First-principles data

- amorphous oxide with a metal composition of In:Ga:Zn = 5:1:6, O atom (bonded to 2 In and 2 Zn; to 3 In and 1 Zn without the defect; 2.99 Å from the defect) at an O vacancy holding two H (charge +2; as one H on metal and a hydroxyl; the missing O was bonded to 1 In and 3 Zn; nearest metals Zn at 1.8 Å, In at 2.0 Å, Zn at 2.4 Å, Zn at 2.4 Å and In at 3.6 Å): HSE06 on r2SCAN geometries (remark: such values missed their lab check; a learned potential made the glass; includes a lasting rearrangement of the glass) quadrupole coupling C_Q of ¹⁷O -1.83 MHz